First-principles data

r²SCAN + T-matrix and Boltzmann transport gives B on O's site in MgO [Fm-3m] (neutral, 3 unpaired electrons, 1e20 defects/cm³) (remark: this method missed its lab check; leaves out scattering by the defect's spin or reorientation) a phonon thermal conductivity at 200 K of 71.0 W/mK, a phonon thermal conductivity at 400 K of 34.1 W/mK and a phonon thermal conductivity at 600 K of 22.0 W/mK.

r²SCAN on r²SCAN+rVV10 geometries gives intact adsorbed EtSH on bare Cu2O(111) (coverage 0.81 per nm²) (remark: another termination may be more stable; the surface is metastable, as it has a lower form) a change in vacuum level on adsorption (after minus before) of -0.95 eV.

LDA on r²SCAN+rVV10 geometries predicts that a free-standing (101) slab of polar orthorhombic (Pca21) Hf$_{0.5}$Zr$_{0.5}$O$_2$ with 8 cation layers (polar axis c, Hf and Zr in alternate planes, with 1 × (O replaced by 2 Cl) on each face per 37 Å² cell) (remark: not checked against measurements; it may have no barrier to the lower form; only metastable) has a vacuum level of the positively polarized surface relative to the negatively polarized surface of -1.62 eV.

G0W0@ωB97X-D3(BJ)//ωB97X-D3(BJ) gives gaseous [CuCl]2 (name: copper monochloride dimer) (remark: not checked against measurements) an IE of occupied level 1, numbered from the top with degenerate levels merged of 9.2 eV, an IE of occupied level 2, numbered from the top with degenerate levels merged of 9.2 eV, an IE of occupied level 3, numbered from the top with degenerate levels merged of 9.8 eV, an IE of occupied level 4, numbered from the top with degenerate levels merged of 10.2 eV, an IE of occupied level 5, numbered from the top with degenerate levels merged of 10.4 eV and an IE of occupied level 6, numbered from the top with degenerate levels merged of 10.4 eV.

r²SCAN molecular dynamics predicts that the recoil ejection of Al from the surface of clean Al(100) + 0.8 F/nm² (kick along the outward normal to the Al atom, which has 8 Al-Al and 1 Al-F bonds to the surface and lies 1.16 Å below the highest atom, 1.27 nm² cell at 0 K, one trajectory after a recoil of 4.996 eV) has an Al kinetic energy perpendicular to the surface at 81.45 fs of 1.19 eV, an Al kinetic energy perpendicular to the surface at 102.83 fs of 0.75 eV and an Al kinetic energy perpendicular to the surface at 125.72 fs of 0.57 eV.

r²SCAN+rVV10 gives rock salt Al0.75Sc0.25N with P on 4.17% of the anion sites (stress-free, one quasi-random Al36Sc12P2N46 cell) a CN_eff(Al) of 5.6, an average length of bonds to Al of 2.060 Å, a CN_eff(Sc) of 5.9, an average length of bonds to Sc of 2.173 Å, a CN_eff(N) of 5.7 and an average length of bonds to N of 2.080 Å.

r²SCAN+rVV10//rev-vdW-DF2 gives the reaction MoO$_2$I$_2$* + Al* → MoO$_2$I* + AlI* on Mo(110) precovered with 14.3 Al per nm² (1.12 nm² cell) (remark: the same calculation in rev-vdW-DF2 missed its lab check on clean surfaces' barriers; it may split as it lands; only an estimate, as no saddle converged) an activation energy relative to the separately adsorbed reactants of 0.81 eV.

DD-r²SCAN predicts that a nearest-neighbor Ca$_\text{Ga}$–Be$_\text{Ga}$ pair in gallium mononitride (GaN) (in its lowest form at each charge) (remark: not checked against measurements) has a defect relaxation volume for q = 0 of 4.2 Å3, a strain derivative of the formation energy in charge state 0 under tensile biaxial strain in the (001) plane of -86 meV/%, a minimum ∂E$_{form}$/∂ε over orientations, uniaxial tension along [100] with lateral relaxation, charge state 0 of -75 meV/% and a strain derivative of the defect formation energy for uniaxial stress along [100] (tensile strain positive), charge state 0, maximum over defect orientations of 47 meV/%.

PBEsol at r²SCAN's lattice gives a nearest-neighbor P$_\text{Te}$–As$_\text{Te}$ pair in cadmium(II) telluride (CdTe) (charge +1, Cs symmetry) a d(P–As) at the defect (64-atom host supercell, 1 k-point) of 2.311 Å.

r²SCAN+rVV10//rev-vdW-DF2 predicts that the dissociation of adsorbed CH$_2$CHCHCH into adsorbed CHCHCHCH and H on the Hf/N-terminated HfN(100) surface (remark: the same calculation in rev-vdW-DF2 missed its lab check) has an activation energy (E$_a$) relative to the adsorbed reactant state of 1.05 eV.

PBEsol at r²SCAN's lattice gives a nearest-neighbor Sc$_\text{Si}$–B$_\text{Si}$ pair in 4H-carborundum [No. 186] (4H polytype, charge -1, Cs symmetry) a ⟨d(B–C)⟩ over 3 C neighbors of the defect B of 1.711 Å.

HISS predicts that an N vacancy complexed with F near the interface of coherently strained Al$_{0.25}$Ga$_{0.75}$N on GaN(0001) (1.0 Å into the Al0.25Ga0.75N from interface 1, the Ga face, (0001), of GaN against Al0.25Ga0.75N) (remark: one site in one model; a metastable level in HSE06; the same calculation in HSE06 missed its lab check) has a +2/+1 trap level above the GaN valence band edge of 3.44 eV and a +1/0 trap level above the GaN valence band edge of 3.01 eV.

binary-encounter-Bethe (BEB) theory on G0W0 levels//ωB97X-D3(BJ) predicts that gaseous Et2S (name: diethyl sulfide) (remark: not checked against measurements) has a total ionisation cross section σ$_{ion}$ for 10 eV electrons of 0.329 Å², a total ionisation cross section σ$_{ion}$ for 12 eV electrons of 0.920 Å², a total ionisation cross section σ$_{ion}$ for 15 eV electrons of 2.59 Å², a total ionisation cross section σ$_{ion}$ for 20 eV electrons of 6.31 Å², a total ionisation cross section σ$_{ion}$ for 30 eV electrons of 11.6 Å² and a total ionisation cross section σ$_{ion}$ for 50 eV electrons of 15.6 Å².

LAK with a full core hole on r²SCAN geometries gives the O atom (of those within 4 Å) whose 1s level changes most at an O vacancy (charge 0) in amorphous Ga$_2$O$_3$ (remark: such values missed their lab check; a learned potential made the glass; some sites include a lasting rearrangement of the glass) an E$_{centroid}$ (O K-edge XAS, 528–548 eV, 1 eV broadening, calibrated to expt. ZnO peak, avg. of 33 sites) of 538.76 eV, an O K-edge XANES centroid energy (min. of 33 sites, range 528–548 eV, broadening 1 eV, calibrated to the expt. ZnO peak) of 538.23 eV, an O K-edge absorption centroid (528–548 eV, 1 eV broadening, calibrated to the measured ZnO peak, maximum over 33 sites) of 539.22 eV, a site-to-site variation (1σ) in the O K-edge XAS centroid energy across 33 sites of 0.27 eV and an O K-edge XAS centroid (528–548 eV, 1 eV broadening, calibrated to the measured ZnO peak, averaged over the 28 O sites bonded to 3 Ga) of 538.78 eV.

TASK gives oxygen interstitial near the heterointerface of an amorphous HfO$_2$ film on amorphous InGaZn$_4$O$_7$ (5.1 Å into the amorphous InGaZn4O7 from interface 2, bonded to 2 Ga + 2 Zn at charge 0, bonded to 2 Ga + 2 Zn at charge -2) (remark: one site in one model; the defect moves or rebonds away from this site; the same calculation in HSE06 missed its lab check) a Hubbard U of the defect level, U_eff, with q = -1 as the middle charge state of -0.35 eV.

r²SCAN+rVV10 predicts that wurtzite AlN alloyed with Ca and Ti at 16.7% and 16.7% of the cation sites, respectively ((0001) film at -3% biaxial strain, one quasi-random Al32Ca8Ti8N48 cell, uniform polarization reversal through the layered hexagonal structure) (remark: this method missed its lab check; real films switch at far lower fields) has an intrinsic coercive field for forward switching, from the steepest slope of the energy path of 49.3 MV/cm and a theoretical intrinsic coercivity from the steepest slope of the polarization-reversal path, backward of 50.6 MV/cm.